Computed values

GaEt3 adsorbed on amorphous SiO2 with 4.1 OH per nm², adsorbed without dissociation, 0.69/nm² by r2SCAN+rVV10 (remark: this method missed its lab check; one small patch, and a learned potential made the glass; the surface is metastable, as it has a lower form) → adsorption energy (negative if bound) -0.94 eV
Pt$_4$LaGe$_{12}$ (Im$\bar{3}$), relaxed using the r2SCAN functional by GGA-PBEsol → product ρλ of resistivity and mean free path (constant mean free path) 16.9 ×10⁻¹⁶ Ω m²
pristine ruthenium (0001) substrate, Cl atom (in Cl4Mo; bonded to Mo, and to Ru of the surface; one of 2 alike) of the adsorbed product of the step MoCl5 → MoCl4* + Cl*, at a coverage of 0.99/nm² by r2SCAN ΔSCF on r2SCAN+rVV10 geometries (remark: its lab check passed, but had no case like this; the product may have lower forms) → core-level Cl 2p3/2 binding energy (from the Fermi level, calibrated to one measured line) 198.54 eV
asymmetric 43.1° grain boundary (3 -15 5)/(13 -9 3) (Σ37) in CsCl-type RuAl by r²SCAN → excess volume per area 0.32 Å, shortest Al-Al distance 2.46 Å, shortest Al-Ru distance 2.32 Å, shortest Ru-Ru distance 2.41 Å
InGaZnO$_4$ quenched into the amorphous state at 270 K ps⁻¹, O atom (neighbours Zn at 1.96 Å (which has 4 O), Zn at 1.98 Å (4 O), In at 2.05 Å (4 O); 2.93 Å from the defect) at an O vacancy (charge +2; the missing O was bonded to 1 In and 2 Zn; nearest metals Zn at 1.9 Å, Zn at 2.3 Å, In at 2.4 Å, Zn at 3.3 Å and In at 3.3 Å) by r²SCAN (remark: such values missed their lab check; a learned potential made the glass; the sign means little, as η is near 1) → quadrupole coupling C_Q of ¹⁷O 4.04 MHz, field-gradient asymmetry η 0.90
P21/c Hf$_{0.5}$Zr$_{0.5}$O$_2$ with 12.5% of the cations replaced by Y, charge-balanced by O vacancies at 3.12% site concentration, epitaxial constraint: polar phase (111), biaxial strain +2%, orientation of lowest energy for this phase, 1 SQS, Hf$_{14}$Zr$_{14}$Y$_4$O$_{62}$ by LDA (remark: not checked against measurements) → shortest edge of the pseudocubic cell 4.967 Å, middle edge of the pseudocubic cell 5.085 Å, longest edge of the pseudocubic cell 5.296 Å
gaseous Zr(NEtMe), name: (ethylmethylamido)zirconium by PBE0-D3(BJ)//ωB97X-D3(BJ) (remark: not checked against measurements) → anion vertical detachment energy 0.64 eV
amorphous In-Ga-O with In:Ga = 1:1, H atom (neighbours Ga at 1.66 Å (which has 3 O), In at 2.08 Å (5 O); nearest O at 2.67 and 2.81 Å) at an O vacancy holding one H (charge -1; as H on metal; the missing O was bonded to 1 In and 2 Ga; nearest metals Ga at 1.9 Å, Ga at 2.1 Å, In at 2.2 Å, In at 3.5 Å and Ga at 3.7 Å) by r²SCAN (remark: such values missed their lab check, which had only other elements; a learned potential made the glass; metals trap two of the electrons, and in HSE06 such forms are almost never as stable as charge +1) → quadrupole coupling C_Q of ²H 0.071 MHz, field-gradient asymmetry η 0.12
gas-phase dissociation Ni(EtCp) → Ni + EtCp by B2GP-PLYP-D3(BJ)//ωB97X-D3(BJ) (remark: not checked against measurements) → bond dissociation energy at 0 K 2.78 eV
Li7Sn2 (Cmmm), r2SCAN structure, axes c < a < b by PBEsol + Boltzmann transport with a constant relaxation time (remark: the same calculation in r2SCAN missed its lab check on Hall coefficients for a constant mean free path; a component's sign depends on the scattering that is assumed; so anisotropic that a polycrystal's value can lie far from the mean) → ordinary weak-field Hall coefficient at 295 K (negative if electron-like) (field along a) -1.72 ×10⁻¹⁰ m³/C, ordinary weak-field Hall coefficient at 295 K (negative if electron-like) (field along b) -0.648 ×10⁻¹⁰ m³/C, ordinary weak-field Hall coefficient at 295 K (negative if electron-like) (field along c) -14.1 ×10⁻¹⁰ m³/C, ordinary weak-field Hall coefficient at 295 K (negative if electron-like) (averaged over directions) -5.47 ×10⁻¹⁰ m³/C
reaction SiHN(C(CH3)(NCH(CH3)2))(CH(CH3)2)* → iPr-amd* + SiH* on Ni/Si-terminated NiSi(010) (axes b < a < c), iPr-amd: N,N'-diisopropylacetamidinate by r2SCAN+rVV10//rev-vdW-DF2 (remark: the same calculation in rev-vdW-DF2 missed its lab check) → activation barrier from the adsorbed reactant 0.23 eV
wet-etch step in which aqueous HF$_2$⁻ breaks the Si(OH)-Si dimer backbond of the H-capped Si9 cage cut from Si(100), associative pathway, 3 additional explicit waters, etchant concentration 1 mol/L by PBE0-D3(BJ)/SMD//B3LYP-D4 (remark: this method missed its lab check) → Gibbs energy of the reactant complex relative to the separated reactants (25 °C) 20.8 kJ/mol, Gibbs energy of the first transition state relative to the separated reactants (Si-F forms and 2 H transfers, 25 °C) 53.9 kJ/mol, Gibbs energy of the first intermediate relative to the separated reactants (adduct, 25 °C) 38.3 kJ/mol, Gibbs energy of the second transition state relative to the separated reactants (Si-Si breaks, 25 °C) 62.8 kJ/mol, Gibbs energy of the second intermediate relative to the separated reactants (with the bond broken and a new group on the center, 25 °C) 56.4 kJ/mol, Gibbs energy of the third transition state relative to the separated reactants (3 H transfers, 25 °C) 57.6 kJ/mol
an isolated pair of neutral Cl and W atoms, lowest electronic state found, head-on collision, by centre-of-mass energy by scalar-relativistic MP2 (remark: not checked against measurements) → distance of closest approach (at 300 eV) 0.824 Å, distance of closest approach (at 1000 eV) 0.589 Å, distance of closest approach (at 3000 eV) 0.4173 Å
bcc Nb Σ3[1$\bar{1}$0](22$\bar{1}$)/(001) ATGB by GGA-PBEsol (remark: not checked against measurements) → work of separation 4.38 J/m²
isolated neutral P–Hf atom pair, lowest state found, head-on (180° c.m. scattering), c.m. energies by scalar-relativistic CCSD(T) (remark: not checked against measurements; lacks spin-orbit coupling, which matters here) → distance of closest approach (at 1 eV) 1.746 Å, distance of closest approach (at 3 eV) 1.681 Å, distance of closest approach (at 10 eV) 1.529 Å, distance of closest approach (at 100 eV) 1.042 Å, distance of closest approach (at 300 eV) 0.802 Å
gas-phase dissociative electron attachment e⁻ + BMe2(OtBu) → BMe2⁻ + OtBu by B2GP-PLYP-D3(BJ)//ωB97X-D3(BJ) (remark: not checked against measurements) → thermochemical threshold energy at 0 K 5.82 eV
reaction Ni(CH3CH(CH3)NC(CH3)NC(CH3)CH3)(iPr-amd)* → Ni(iPr-amd)* + CH3CH(CH3)NC(CH3)NC(CH3)CH3* on Ni-terminated δ-Ni2Si(100) (axes b < a < c), iPr-amd: N,N'-diisopropylacetamidinate by RPBE//rev-vdW-DF2 → activation barrier from the adsorbed reactant 0.10 eV
the 180° domain wall on (21-30) in wurtzite AlP, an IDB* with a kink every 2½ cells, whose step moves those kinks, at +3% biaxial strain across the polar axis by HSE06 on r2SCAN+rVV10 geometries (remark: not checked against measurements; small changes of the gap are unreliable) → calculated band gap (of a single domain, on the supercell's k-mesh) 2.40 eV, calculated band gap (with the walls, on the supercell's k-mesh) 2.33 eV, valence band edge relative to a single domain's 0.07 eV, conduction band edge relative to a single domain's 0.00 eV
monoclinic (P21/c) HfO2 with Ba on 3.12% of the cation sites and compensating vacancies on 1.56% of the O sites, clamped to the polar phase's (111) plane at +3% biaxial strain, in its own lowest orientation, one quasi-random Hf31BaO63 cell by LDA (remark: not checked against measurements) → energy relative to the polar Pca21 film -49.0 meV per formula unit
multilayer MoS$_2$ with 4 layers in AbA/BcB/CaC/BcB registry, bottom-up stacking notation, uppercase anions by optB86b-vdW (remark: not checked against measurements) → valence band maximum relative to the vacuum above -5.494 eV, conduction band minimum relative to the vacuum above -4.482 eV
amorphous Ga-Zn-O with Ga:Zn = 1:1, O atom (bonded to 1 Ga and 2 Zn at 1.85 to 1.94 Å), non-defective cell, melt-quench realization 1 by HSE06 on r2SCAN geometries (remark: such values missed their lab check; a learned potential made the glass) → quadrupole coupling C_Q of ¹⁷O -4.37 MHz
OH/H-terminated Si(100)-(2×1) (one of each per dimer, all OH on the same side of the dimer row), band of the antisymmetric C-H stretch of CH3 bonded to Si (6 modes per cell) at the reacting site after the step O-H* + SiMe3(NMe2) → O-SiMe3* + HNMe2, 1.2 nm² surface cell by GGA-PBEsol (remark: the product may have lower forms) → mean length of the stretching bonds 1.104 Å
amorphous Ga-Zn oxide (Ga:Zn = 5:1), Ga atom (with a share of the trapped electrons; neighbours O at 1.89, 1.98 and 2.05 Å; nearest metal Ga at 2.48 Å; 1.66 Å from the defect) at an O vacancy holding one H (charge -1; as H on metal; the missing O was bonded to 3 Ga; nearest metals Ga at 1.5 Å, Ga at 1.7 Å, Ga at 2.1 Å, Ga at 3.2 Å and Ga at 3.4 Å) by LAK ΔSCF on r2SCAN geometries (remark: not checked against measurements; a learned potential made the glass; metals trap two of the electrons, and in HSE06 such forms are almost never as stable as charge +1; without the cell's charged background, about 0.2 eV higher per unit of positive charge) → core-level Ga 2p binding-energy shift (relative to its element's mean in the defect-free film) -0.69 eV
zb-AlN supercell with Zn substituted at 18.8% of the cation positions and 6.25% of the N positions emptied to compensate, stress-free, Al$_{39}$Zn$_9$N$_{45}$ SQS supercell, one configuration by r2SCAN+rVV10 (remark: not checked against measurements) → energy relative to the wurtzite phase 81.0 meV per formula unit